compound & symmetry & system & functional & computed band gap [eV] & expt. \\
\hline
Ta₃W₃N₄ & P4mm, #99 & uniaxial strain ∥ [110]: -0.5% & SCAN & 0.00 & - \\
dimagnesium silicate & P3̄m1, #164 & (101̄0) plane strained biaxially by -3% & HSE06+D3(BJ) & 6.85 & unstrained Mg2SiO4 (forsterite, Pnma): optical gap = 7.5 eV (single crystal, onset of absorption, possibly excitonic, band gap may be higher, optical transmission) \\